Formula, Space group, System, Functional, Remark, Result, measured
titanium vanadium aluminum carbide (Ti3VAl2C2), P3m1, "Hf-on-Ti substitution (site 3 of 3), 1 in every 12 substituted", DFT (r2SCAN), -, density of states within about 0.4 eV of the Fermi energy 0.415 states/eV per atom, -
Ga2CaGeTe (11-20), P63mc, 4.2-Å-thick slab, DFT (PBE), -, electron affinity (EA) 3.58 eV, -
hcp Co, P63/mmc, "(0001) surface, 7.9 Å film", PET-OMat-S (machine-learned potential), -, γ_surf 2.10 J/m², "Co (β (HCP), P63/mmc): mean surface energy 2.1 J/m²"
indium gallium arsenide (In2GaAs3), I-4m2, "S-on-As substitution (next to 2 Ga and 2 In), 1 in every 15 substituted", DFT (PBE), doubtful: it includes the strain energy of another functional's geometry, substitutional energy 0.00 eV, -
Ba2ZnSb2, C2/c, "Hg substituting for Zn, 1 in 6", MACE-MPA-0 (machine-learned potential), -, substitutional energy 0.36 eV, -
ScGe2InTe5, P3m1, -, DFT (LDA), -, incompressibility 39 GPa, -
trigonal IrTe2 (10-10), -, 10.2-Å-thick slab, DFT (PBE), -, mean nearest-neighbour (NN) spacing 2.612 Å; film thickness measured between the outermost atomic centers 8.662 Å; minimum nearest-neighbour distance 2.575 Å, -
Al2B3P5 (010), Cm, 5.1-Å-thick slab, DFT (LDA), doubtful: it includes the strain energy of another functional's geometry, γ_surf 1.31 J/m², -
RbGeCl3 (100), P21/m, 5.5-Å-thick slab, PET-OMAD-S (machine-learned potential), -, γ_surf 0.09 J/m², -
NaHg, Cmcm, "(001) surface, 5.4 Å film", DFT (PBE), -, mean nearest-neighbour (NN) spacing 3.154 Å; film thickness measured between the outermost atomic centers 3.343 Å; minimum nearest-neighbour distance 3.052 Å, -
CaSrLi8B4O12, P2/m, -, DFT (PBE), -, density 2.522 g cm⁻³; mean nearest-neighbour (NN) spacing 1.653 Å; lattice parameter a 8.386 Å; unit-cell edge length b 3.551 Å; cell parameter along the c axis 9.254 Å; angle between the a and c axes of the conventional cell 91.28 °, -
wurtzite BP, P63mc, "(11-20) surface, 8.0 Å film", DFT (PBEsol), doubtful: it includes the strain energy of another functional's geometry, γ_surf 1.84 J/m², -
B2 YIr, Pm-3m, "(110) surface, 19.1 Å film", SevenNet-0 (machine-learned potential), -, γ_surf 1.09 J/m², -
CdGa4As4S, R3m, -, PET-OMat-S (machine-learned potential), -, formation enthalpy -0.39 eV/atom, -
indium aluminum arsenide (InAl2As3), P3m1, "(11-20) surface plane, 6.2-Å-thick slab", DFT (PBEsol), -, E_vac − E_VBM 5.25 eV, -
Cr23C6-type Co23B6, -, "neutral C at an interstitial site, supercell of 29 atoms", vdW-DF-cx, -, density of states within about 0.4 eV of the Fermi energy 1.122 states/eV per atom; spin polarization P close to the Fermi level -47.72 %; M_tot per cell 24.52 μB; maximum local spin moment 1.865 μB, -